Simulation summary

- Fe₂CoGe in No. 123, at the lattice parameters of Fe₂SiGe: PBEsol average nearest-neighbor distance 2.423 angstrom, average distance from the Co site to its 8 nearest neighbors 2.423 angstrom